DFT results

At the optB86b-vdW level, neutral interstitial C in AsHf [R3m, No. 160] (simulation box of 28 atoms) shows a density of states within about 0.4 eV of the Fermi energy of 0.309 states/eV per atom.
At the LDA level, a neutral Ge vacancy (site 2 of 2) in 4H-GeC [P63mc] (32-atom cell) (remark: doubtful) shows a net spin magnetic moment per cell of 0.436 μB and a maximum site-projected spin moment of 0.128 μB.
At the LDA level, Nb substituting for Ti in TiCu2Al [Fm-3m] (1 in 8) shows an energy of substitution of 0.95 eV.
At the GGA-PBEsol level, Cl substituting for Se (site 1 of 3) in K2GeSe3 [P-1] (1 in 18) shows a net spin magnetic moment per cell of 1 μB and a maximum site-projected spin moment of 0.186 μB.